DFT results

zinc-blende CdTe [F-43m], (110) surface, 13.6 Å film | PET-OMat-S (machine-learned potential) | surface energy σ 0.2 J/m2
(1 0 0) ordered Si1.5Ge0.5C surface [I-4m2], d_slab = 9.8 Å | GGA-PBE | surface energy σ 1.0 J/m2
(1 1 0) Al2Cu surface [Pmmm], d_slab = 8.7 Å | AM05 (remark: doubtful: it includes the strain energy of another functional's geometry) | surface energy σ 1.1 J/m2
WMoN2 [P3m1], (11-20) surface, 5.8 Å film | PET-OMat-S (machine-learned potential) | surface energy σ 1.3 J/m2